compound & space group & case & functional & remark & result & experiment \\
\hline
SSe$_3$TaW & Pm & -0.75% (001) biaxial strain & LDA (VWN) & - & computed band gap E$_g$ 0.0 eV & - \\
Al$_2$BiGa$_2$P$_3$ & P3m1 & - & DFT-HSE06 & doubtful: it includes the strain energy of another functional's geometry & ΔE$_f$ -0.4 eV per atom & - \\
Al$_2$Se$_3$ & Cc & +2% (001) biaxial strain & DFT-r2SCAN & - & static dielectric constant ε$_0$ 8 & - \\
AgAuO$_4$Sr$_2$ & C2/m & - & DFT-r2SCAN & without LO-TO splitting & highest phonon wavenumber at q = 0 (without LO–TO splitting) 551 cm⁻¹ & - \\
S$_2$Sn & Pna2$_1$ & - & DFT-HSE06 & - & computed band gap E$_g$ 2.9 eV & S2Sn (2H): band gap = 2.18 eV \\
K$_2$O$_7$SrTa$_2$ & I4/mmm & pressure: 9 GPa & DFT-PBEsol & - & static dielectric constant ε$_0$ 33 & - \\
GaLiPtTi & F$\bar{4}$3m & - & DFT-r2SCAN & - & lattice parameter a 6.097 Å; mass density 9.368 g/cm³; average nearest-neighbor distance ⟨d$_{NN}$⟩ 2.640 Å & - \\
Ga$_2$Te$_3$ & Imm2 & - & DFT-r2SCAN & - & mass density 5.381 g/cm³; average nearest-neighbor distance ⟨d$_{NN}$⟩ 2.600 Å; lattice parameter a 4.184 Å; b-axis lattice constant 12.64 Å; lattice constant c 6.096 Å; mean first-shell distance at the Te site 2.646 Å & Ga2Te3 (sphalerite, F-43m): density = 5.75 g/cm³ \\
Cu$_2$HgSe$_2$SnTe$_2$ & Fmm2 & - & DFT-HSE06 & - & ΔE$_f$ -0.3 eV per atom & - \\
Se$_3$TeTiW & P3m1 & -3% (0001) biaxial strain & r2SCAN-L & - & electronic DOS in a window of about ±0.4 eV centered on the Fermi energy 0.444 states/eV per atom & - \\
Fe$_2$Ga$_2$Ge & P$\bar{3}$m1 & - & TM & not the ground state & magnetization M 0.6 Bohr magnetons per atom & - \\
GeMgS$_2$ & P6$_3$mc & at the lattice parameters of MgSnS$_2$ & DFT-HSE06 & - & computed direct band gap 2.680 eV & - \\
La2RhAuC & P4/mmm & - & PET-MAD-S 1.6 (machine-learned potential) & - & cell volume per atom 22 Å^3/atom & - \\
Al$_3$AsPSb & C222 & -3% [010] uniaxial strain, lateral dimensions fixed & DFT-PBEsol & - & computed direct band gap 1.052 eV & - \\
YTiRuAg & P4mm & - & DFT-HSE06 & - & electronic DOS in a window of about ±0.2 eV centered on the Fermi energy 0.638 states/eV per atom; mean carrier speed at the Fermi energy 3.431 10⁵ m/s & - \\
half-Heusler NbRuSb & - & -3.6% (001) biaxial strain & PBEsol on HSE06 bands with spin–orbit coupling & - & hole mobility μ$_h$ at 300 K (averaged over directions) 114.8 cm² V⁻¹ s⁻¹; mean μ$_p$ within the strained plane at T = 300 K 86.52 cm² V⁻¹ s⁻¹; μ$_h$ (300 K, perpendicular to the strained plane) 171.4 cm² V⁻¹ s⁻¹ & - \\
Sc$_2$TiZn$_3$ & Cmmm & - & rev-vdW-DF2 & - & electronic DOS in a window of about ±0.2 eV centered on the Fermi energy 0.965 states/eV per atom; DOS spin polarization near E$_F$ -7.14 %; highest spin moment of any atom 0.495 Bohr magnetons & - \\
C$_4$HfSi$_3$ & P$\bar{4}$m2 & at the lattice parameters of TiSi$_3$C$_4$ & evGW@r2SCAN & - & computed band gap E$_g$ 1.3 eV & - \\
CrSe$_2$ & Cmcm & - & DFT-HSE06 & - & magnetization M 0.0 Bohr magnetons per atom & - \\
CaCd$_2$Se$_4$Zn & R3m & - & MACE-MPA-0 (machine-learned potential) & - & ΔE$_f$ -0.9 eV per atom & - \\
Sc2RuCo & P4/mmm & - & DFT-r2SCAN & - & electronic DOS in a window of about ±0.2 eV centered on the Fermi energy 0.422 states/eV per atom; mean carrier speed at the Fermi energy 5.823 10⁵ m/s; Hill-averaged shear modulus G$_H$ 67.53 GPa; Young's modulus (Voigt–Reuss–Hill average) 174.4 GPa; single-crystal elastic constant C11 260.0 GPa; single-crystal elastic constant C12 75.64 GPa & - \\
AuV & Pmma & - & DFT-PBEsol & - & cell volume per atom 15 Å^3/atom & - \\
KSSeY & R3m & - & HISS & - & computed direct band gap 4.217 eV; m$_h$* (harmonic average over directions) 0.540 m_e; Hill-averaged shear modulus G$_H$ 28.38 GPa; Young's modulus (Voigt–Reuss–Hill average) 69.98 GPa; single-crystal elastic constant C11 92.17 GPa; single-crystal elastic constant C12 24.63 GPa & - \\
PtPdGeSi & Pmn21 & on the lattice of PtNiGeSi & DFT-r2SCAN & - & dimensionless electron–phonon coupling λ$_{el}$-ph 0.294; conduction-electron mean free path at 300 K 11.55 nm & - \\